LDA run on ordered In0.5Ga0.5As0.5Sb0.5 in #160 finished: a-axis lattice constant = 4.262 Å, lattice parameter c = 21.13 Å, crystal density = 5.714 g/cm3, ⟨dNN⟩ = 2.581 Å, shortest interatomic distance = 2.554 Å
GGA-PBEsol run on ordered In0.5Ga0.5P0.5Sb0.5 in #156, Pb substituting for In, 1 in 9 finished: a-axis lattice constant = 4.226 Å, lattice parameter c = 7.053 Å, mean dopant-site bond length (CN = 4) = 2.773 Å, relative change in volume per atom = 1.075 %
GGA-PBEsol run on ordered Ga0.125Al0.875 in #65 finished: a-axis lattice constant = 8.220 Å, b-axis lattice constant = 11.37 Å, lattice parameter c = 2.805 Å
GGA-PBEsol run on lithium thioantimonite (Li3SbS3) in #148, Si substituting for Sb, 1 in 4 finished: a-axis lattice constant = 7.040 Å, lattice parameter c = 19.02 Å, mean dopant-site bond length (CN = 3) = 2.186 Å, relative change in volume per atom = -0.483 %